BEEF-vdW predicts that HfSe2Br2 [C2/m, monoclinic] has a calculated direct gap E_g,dir of 1.419 eV.

PET-OMAD-S+D3(BJ) (machine-learned potential) gives Cs4HCl2Br [P2/m, monoclinic] an E_form of -1.63 eV/atom.